* polar orthorhombic (Pca21) HfO2 with Sr on 3.12% of the cation sites and compensating vacancies on 1.56% of the O sites, (001) epitaxial film, biaxial strain of 0%, alloy modelled by one Hf31SrO63 SQS, spatially uniform switching via a tetragonal structure: r²SCAN+rVV10 (remark: the tetragonal structure is distorted) mean distance moved by the anions relative to the cations 0.534 angstrom, path-averaged Z* per anion -1.95 e
* wurtzite AlN with 8.33% La on the cation sublattice, the La atoms filling neighboring basal planes in turn, zero stress, Al44La4N48 supercell, homogeneous polarization switching via the layered hexagonal phase: r²SCAN+rVV10 mean distance moved by the anions relative to the cations 1.210 angstrom, path-averaged Z* per anion -2.92 e
* polar orthorhombic (Pca21) ZrO2 with Sc on 12.5% of the cation sites and compensating vacancies on 3.12% of the O sites, stress-free, one quasi-random Zr28Sc4O62 cell, uniform polarization reversal through the tetragonal structure: r²SCAN+rVV10 (remark: the polar phase is strongly distorted) mean distance moved by the anions relative to the cations 0.434 angstrom, path-averaged Z* per anion -1.98 e
* GaN (wurtzite), Ti content 18.8% of cation sites, compensating cation vacancies 6.25% of cation sites, stress-free, one Ga36Ti9N48 SQS, homogeneous ferroelectric reversal along the path through the layered-hexagonal nonpolar reference: r²SCAN+rVV10 mean distance moved by the anions relative to the cations 1.227 angstrom, path-averaged Z* per anion -3.05 e
* lutetium-doped wurtzite Al0.67Sc0.33N (8.33% of cation sites), stress-free, one Al28Sc16Lu4N48 SQS, homogeneous ferroelectric reversal along the path through the layered-hexagonal nonpolar reference: r²SCAN+rVV10 mean distance moved by the anions relative to the cations 0.998 angstrom, path-averaged Z* per anion -3.04 e
* wurtzite AlN with 16.7% Zn and 16.7% Si on the cation sublattice, stress-free, one Al32Zn8Si8N48 SQS, homogeneous ferroelectric reversal along the path through the layered-hexagonal nonpolar reference: r²SCAN+rVV10 mean distance moved by the anions relative to the cations 1.207 angstrom, path-averaged Z* per anion -2.97 e
* polar orthorhombic (Pca21) Hf0.5Zr0.5O2 with Sc on 6.25% of the cation sites and compensating vacancies on 1.56% of the O sites, biaxially strained (+1%) (111) film, single Hf15Zr15Sc2O63 SQS, coherent polarization reversal by exchange of the polar and nonpolar spacer layers: r²SCAN+rVV10 mean distance moved by the anions relative to the cations 0.521 angstrom, path-averaged Z* per anion -1.96 e
* wurtzite GaN with 25% Ca and 25% Zr on the cation sublattice, stress-free, one Ga24Ca12Zr12N48 SQS, homogeneous ferroelectric reversal along the path through the layered-hexagonal nonpolar reference: r²SCAN+rVV10 mean distance moved by the anions relative to the cations 1.051 angstrom, path-averaged Z* per anion -3.11 e
* polar orthorhombic (Pca21) ZrO2 with Pb on 3.12% of the cation sites and compensating vacancies on 1.56% of the O sites, unstressed, one Zr31PbO63 SQS, uniform polarization inversion, polar → tetragonal → reversed polar: r²SCAN+rVV10 mean distance moved by the anions relative to the cations 0.517 angstrom, path-averaged Z* per anion -1.99 e
* polar orthorhombic (Pca21) Hf0.5Zr0.5O2 with La on 12.5% of the cation sites and F on 6.25% of the anion sites, stress-free, one Hf14Zr14La4O60F4 SQS, homogeneous ferroelectric reversal, oxygen shifting across the cation planes via the Pbcm phase: r²SCAN+rVV10 mean distance moved by the anions relative to the cations 0.778 angstrom, path-averaged Z* per anion -1.90 e
* lanthanum-doped wurtzite Al0.67Sc0.33N (8.33% of cation sites), (0001) film, +3% biaxial strain, Al28Sc16La4N48 SQS cell, homogeneous polarization switching via the h-BN-like structure: r²SCAN+rVV10 mean distance moved by the anions relative to the cations 0.852 angstrom, path-averaged Z* per anion -3.10 e
* polar orthorhombic (Pca21) ZrO2, (001) film at +2% biaxial strain, uniform polarization reversal through the tetragonal structure: r²SCAN+rVV10 mean distance moved by the anions relative to the cations 0.526 angstrom, path-averaged Z* per anion -1.88 e
* orthorhombic (oIII, Pca2_1) HfO2 with 3.12% of its oxygen sites left vacant without charge compensation, (111) film at -2% biaxial strain, Hf32O62 cell, uniform polarization reversal with the polar and spacer layers swapping roles: r²SCAN+rVV10 mean distance moved by the anions relative to the cations 0.605 angstrom, path-averaged Z* per anion -2.02 e
* lutetium-doped wurtzite Al0.83Sc0.17N (16.7% of cation sites), stress-free, one Al32Sc8Lu8N48 SQS, homogeneous ferroelectric reversal along the path through the layered-hexagonal nonpolar reference: r²SCAN+rVV10 mean distance moved by the anions relative to the cations 1.078 angstrom, path-averaged Z* per anion -3.00 e
* indium-doped wurtzite AlN (8.33% of cation sites), stress-free, one Al44In4N48 SQS, homogeneous ferroelectric reversal along the path through the layered-hexagonal nonpolar reference: r²SCAN+rVV10 mean distance moved by the anions relative to the cations 1.197 angstrom, path-averaged Z* per anion -2.97 e
* polar orthorhombic (Pca21) Hf0.5Zr0.5O2 with In on 12.5% of the cation sites and Nb on 12.5% of the cation sites, stress-free, one quasi-random Hf12Zr12In4Nb4O64 cell, uniform polarization reversal with the polar and spacer layers swapping roles: r²SCAN+rVV10 mean distance moved by the anions relative to the cations 0.570 angstrom, path-averaged Z* per anion -1.96 e
* polar orthorhombic (Pca21) HfO2 with C on 3.12% of the cation sites, stress-free, one quasi-random Hf31CO64 cell, uniform polarization reversal through the tetragonal structure: r²SCAN+rVV10 (remark: the tetragonal structure is distorted) mean distance moved by the anions relative to the cations 0.548 angstrom, path-averaged Z* per anion -1.96 e
* polar orthorhombic (Pca21) Hf0.5Zr0.5O2 with Gd on 6.25% of the cation sites and compensating vacancies on 1.56% of the O sites, (001) film at -1% biaxial strain, one quasi-random Hf15Zr15Gd2O63 cell, uniform polarization reversal with the polar and spacer layers swapping roles: r²SCAN+rVV10 mean distance moved by the anions relative to the cations 0.548 angstrom, path-averaged Z* per anion -2.00 e
* polar o-HfO2 co-doped on the cation sublattice with Lu (3.12%) and Ta (3.12%), fully relaxed at zero stress, one Hf30LuTaO64 special quasirandom structure, uniform switching path that exchanges the polar and spacer layers: r²SCAN+rVV10 mean distance moved by the anions relative to the cations 0.571 angstrom, path-averaged Z* per anion -1.95 e
* polar orthorhombic (Pca21) Hf0.5Zr0.5O2 with Co on 6.25% of the cation sites and compensating vacancies on 3.12% of the O sites, unstressed, one Hf15Zr15Co2O62 SQS, uniform polarization inversion, polar → tetragonal → reversed polar: r²SCAN+rVV10 (remark: the tetragonal structure is distorted) mean distance moved by the anions relative to the cations 0.501 angstrom, path-averaged Z* per anion -1.97 e
* polar orthorhombic (Pca21) HfO2 with Ti on 9.38% of the cation sites, stress-free, one quasi-random Hf29Ti3O64 cell, uniform polarization reversal with the polar and spacer layers swapping roles: r²SCAN+rVV10 mean distance moved by the anions relative to the cations 0.552 angstrom, path-averaged Z* per anion -1.94 e
* polar orthorhombic (Pca21) HfO2 with Bi on 12.5% of the cation sites and compensating vacancies on 3.12% of the O sites, unstressed, one Hf28Bi4O62 SQS, uniform polarization inversion, polar → tetragonal → reversed polar: r²SCAN+rVV10 mean distance moved by the anions relative to the cations 0.477 angstrom, path-averaged Z* per anion -1.89 e
* polar orthorhombic HfO2 (space group 29) with a cation-site Ce fraction of 18.8%, stress-free, one Hf26Ce6O64 SQS, homogeneous ferroelectric reversal, oxygen shifting across the cation planes via the Pbcm phase: r²SCAN+rVV10 mean distance moved by the anions relative to the cations 0.771 angstrom, path-averaged Z* per anion -2.05 e
* polar orthorhombic HfO2 (space group 29) with a cation-site Te fraction of 12.5%, fully relaxed at zero stress, one Hf28Te4O64 special quasirandom structure, uniform switching path that exchanges the polar and spacer layers: r²SCAN+rVV10 mean distance moved by the anions relative to the cations 0.527 angstrom, path-averaged Z* per anion -1.75 e